When SrCd2Cl6 (space group P-31m) is calculated with DFT-HSE06, the calculated smallest direct band-gap energy Eg,dir is 5.52 eV. We ran DFT-HSE06 on double perovskite NaLa2OsO6 and found that its calculated smallest direct band-gap energy Eg,dir is 2.60 eV, its volumetric mass density is 7.25 g/cm^3 and its signed distance to the hull of all other phases (positive above) is -36 meV atom⁻¹.